formula & symmetry & functional & first-neighbor distance r(Sn–Se) [Å] & first-neighbor distance r(Li–Se) [Å] & first-neighbor distance r(Mn–Se) [Å] \\
\hline
Sn2MnLi4Se7 & Cc, #9 & r2SCAN+rVV10 & 2.48 & 2.49 & 2.53 \\